First-principles data

Crystal & Case & Theory & Remark & Saddle-point energy with respect to the gaseous reactant [eV] \\
\hline
conversion of one adsorbed Si$_2$H$_6$ to 2 adsorbed SiH$_3$ species on the molybdenum (321) surface precovered by N(CH$_3$)$_2$ at an areal density of 3.6 per nm² & surface cell area 1.11 nm² & optB88-vdW//rev-vdW-DF2 & the same calculation in rev-vdW-DF2 missed its lab check on clean surfaces' barriers; the layer rearranges into a higher form than its reference, and a lower one may exist; getting through the layer probably has a higher barrier; only an estimate, as no saddle converged & -0.03 \\
(CH$_3$)$_3$CNH$_2$(ad) → CH$_3$C(CH$_2$)(CH$_3$)NH$_2$(ad) + H(ad) on Cp/Ru(0001) (Cp precoverage 1.9 × 10¹⁴ cm⁻²) & surface cell area 1.59 nm² & RPBE//rev-vdW-DF2 & any barrier to entering the layer is left out & 1.17 \\